{"formula": "CrZrB", "sg": "P4/nmm", "case": "(001)-oriented surface, film 13.4 angstroms in thickness", "xc": "DFT-HSE06", "work function Φ [eV]": 3.61}
{"formula": "YS", "case": "(001)-oriented film, ~11 Å thick", "xc": "PBEsol+SOC", "work function Φ [eV]": 2.46}
{"formula": "TaMnNi6", "sg": "P4/mmm", "xc": "MACE-MPA-0 (machine-learned potential)", "bulk modulus [GPa]": 217}
{"formula": "ZrW2O8", "sg": "C2/m", "xc": "DFT-HSE06", "photon energy at which the absorption coefficient reaches 10 μm⁻¹ [eV]": 4.901, "reflectance at 589 nm [%]": 11.48, "RI at 589 nm": 2.025, "extinction coefficient κ (λ = 589 nm)": 0.000, "RI at 193 nm": 2.338, "extinction coefficient κ (λ = 193 nm)": 1.217}
{"formula": "Ru2GeSn", "sg": "P4/mmm", "xc": "r²SCAN+SOC", "near-Fermi-level density of states (DOS, window half-width ≈ 0.4 eV) [states/eV per atom]": 0.281}
{"formula": "CdYCu", "sg": "P-62m", "xc": "PET-MAD-S 1.6 (machine-learned potential)", "C44 [GPa]": 50.68, "max. Γ phonon freq. (computed cell) [cm-1]": 175.7, "ν_H": 0.306, "polycrystalline longitudinal sound velocity [km/s]": 3.902, "aggregate shear-wave velocity V_S [km/s]": 2.064, "Debye temperature Θ_D from the average sound velocity [K]": 250.2}
{"formula": "AuNb4", "sg": "C2/m", "case": "(100)-oriented surface, film 20.2 angstroms in thickness", "xc": "mBEEF", "computed energy band gap [eV]": 0.00}
{"formula": "Ga4NP2As", "sg": "P3m1", "case": "(11-20)-oriented surface, film 5.6 angstroms in thickness", "xc": "r²SCAN+D3(BJ)+SOC", "remark": "doubtful: it includes the strain energy of another functional's geometry", "surface energy γ [J/m2]": 0.76}